DFT (r2SCAN) predicts that Ti(Sc) (next to 12 Al, 3 La and 1 Sc) in Al8 La1 Sc3 (No. 8) (sublattice concentration 1/9) has a DOS within ~0.4 eV of EF of 0.539 states/eV per atom.

DFT (PBEsol) gives Ba3 Mn1 O6 Sb2 (No. 164) an elastic constant C13 of 27.57 GPa, an elastic constant C33 of 175.2 GPa, an elastic constant C44 of 37.20 GPa, a max. atomic spin moment ms of 3.824 μ_B, a ν_VRH of 0.246 and a longitudinal sound velocity vl (polycrystalline) of 4.522 km s⁻¹.

r2SCAN+SOC predicts that Hg(Zn) in Cd1 Mg1 Te4 Zn2 (No. 38) (sublattice concentration 1/8) (remark: doubtful: it includes the strain energy of another functional's geometry) has a substitution energy E_sub of 0.64 eV.

hybrid DFT (HSE06) gives LaPt6Ge3Si (P-6m2) a DOS within ~0.4 eV of EF of 0.293 states/eV per atom.

DFT (PBEsol) gives Zr(Sn) in chalcopyrite CdSnAs₂ (sublattice concentration 1/8) a substitution energy E_sub of -0.44 eV.

optPBE-vdW gives Sn substituting for Mg in Mg2PdAu6 (C2/m) (1 in 8) a DOS within ~0.4 eV of EF of 0.293 states/eV per atom.

DFT (r2SCAN) predicts that Cd1 Te4 Zn3 (No. 25) has a lattice parameter along the a axis of 4.393 angstrom, a unit-cell edge length b of 8.817 angstrom and a unit-cell edge length c of 6.221 angstrom.

hybrid DFT (HSE06) gives L-Mg₂NF(110) surface (5.9-Å-thick slab) an IP of 4.44 eV.